Simulation summary

| Compound | Space group | System | Theory | Remark | Formation energy [eV/atom] | experiment |
|---|---|---|---|---|---|---|
| Zn6S2SeTe3 | P3m1 | - | MACE-MPA-0 (machine-learned potential) | - | -0.58 | - |
| Ti4Ni4GeSi3 | Pm | - | PBE | doubtful: it includes the strain energy of another functional's geometry | -0.79 | - |
| SnCa6GeO2 | P4/mmm | - | PBE | doubtful: it includes the strain energy of another functional's geometry | -1.56 | - |
| Au3Rb3Sb2 | R-3m | - | PBEsol | - | -0.41 | - |
| Ni4Pt2Si3 | Amm2 | - | WC | doubtful: it includes the strain energy of another functional's geometry | -0.58 | - |
| Mo3TiN4 | P-6m2 | - | PET-OMAD-S (machine-learned potential) | - | -0.91 | - |
| Rb3CsCl4 | Im-3m | - | MACE-MPA-0 (machine-learned potential) | - | -1.99 | - |
| CdBrI | P3m1 | - | PBE+D3 | - | -0.93 | - |
| Sn3SiGe5C9 | P31m | - | TPSS | doubtful: it includes the strain energy of another functional's geometry | 0.44 | - |
| InAl2Sc5N8 | Cmm2 | - | PBEsol | - | -1.53 | - |
| B2 cobalt aluminide | Pm-3m | - | LDA | - | -0.64 | formation enthalpy = -26.4 kcal/mol (CsCl type) |
| TaAsO | P2_1/c | - | PBEsol | - | -1.30 | - |
| scandium tantalate | I4_1md | - | PBEsol | - | -3.22 | - |
| Cu4ZnCaO6 | Pmm2 | - | PBE | - | -1.05 | - |
| SnZrSrBaO6 | P4_2/mmc | - | SCAN | doubtful: it includes the strain energy of another functional's geometry | -3.09 | - |
| corundum-type gallium oxide | - | - | SevenNet-0 (machine-learned potential) | - | -1.85 | Ga2O3 (β, monoclinic, C2/m): formation enthalpy = -1089.1 kJ/mol |
| MoW2S5Se | Cm | - | rev-vdW-DF2 | doubtful: it includes the strain energy of another functional's geometry | -0.95 | - |
| AlGaNP | R3m | - | LDA | doubtful: it includes the strain energy of another functional's geometry | -0.48 | - |
| GaIn | Pm-3m | - | PBE | doubtful: it includes the strain energy of another functional's geometry | 0.06 | - |
| Ge2STe | Cm | - | PBE | - | -0.14 | - |
| tetradymite-type Sb2SeTe2 | - | atomically thin sheet, 1 layer | PET-OMat-S+D3(BJ) (machine-learned potential) | - | -0.12 | - |
| SnSi3 | I-42d | - | LAK | doubtful: it includes the strain energy of another functional's geometry | 0.67 | - |
| Sb4S3Se3 | Pm | - | PET-MAD-S 1.6+D3(BJ) (machine-learned potential) | - | -0.33 | - |
| W2Nb2S3Se4Te | Cm | - | r2SCAN+D3(BJ) | - | -0.85 | - |